Computed values

| Compound | Functional | Remark | Vth shift [V] | Thickness increment Δt [Å] | Energy per cation relative to the crystalline oxide [eV] |
|---|---|---|---|---|---|
| amorphous SiO2/largely crystalline HfO2 stack with an Ce–Li oxide layer, 50% Ce and 50% Li | r2SCAN | a learned potential made the glass | -0.729 | 1.935 | -0.065 |
| amorphous SiO2/largely crystalline HfO2 with an oxide layer of 75% Sc and 25% Sm | r2SCAN | a learned potential made the glass | -0.193 | 2.278 | 0.087 |